Within GGA-PBEsol, tetragonal Zr2As in I4/mmm, no. 139 is found to have a bulk modulus of 135 GPa. cubic Be4SO7 in F-43m, no. 216 was studied in PET-OMat-S+D3(BJ) (machine-learned potential), where its bulk modulus equals 194 GPa. cubic InPd2Hf in Fm-3m, no. 225 was studied in GGA-PBEsol, where its bulk modulus equals 165 GPa. Within HSE06 hybrid DFT, orthorhombic AlFe2Zr2 in Immm, no. 71 is found to have a bulk modulus of 158 GPa. Within GGA-PBEsol, SrAgPt2Sn in I-4m2 is found to have a bulk modulus of 100 GPa. Within GGA-PBEsol, orthorhombic Ca3SrK2Rb2Sb4 in Fmm2, no. 42 is found to have a bulk modulus of 18 GPa. rhombohedral Y2GaInN4 in R3m, no. 160 was studied in GGA-PBEsol, where its bulk modulus equals 127 GPa. Within PET-MAD-S 1.6 (machine-learned potential), monoclinic AlInSe2 in C2/c, no. 15 is found to have a bulk modulus of 21 GPa.